Simulation summary

Calculations on PdAl [P213] with GGA-PBEsol (remark: doubtful) yield a density of states N(E) averaged over approximately EF ± 0.4 eV of 0.224 states/eV per atom.